First-principles data

* CaBi2TiO6 (space group R3), under an applied pressure of 8 GPa: HSE calculated energy band gap 4.04 eV